First-principles data

PBE0@PBE gives the (100) surface of Ge4S3Se5 [C2] (d_slab = 5.1 Å) an E_vac − E_VBM of 6.8 eV.